Calculated properties

According to r2SCAN+rVV10, Na2Ni(CN)4·3H2O in P-1 has a hole mass (along a) of 1.3 m_e.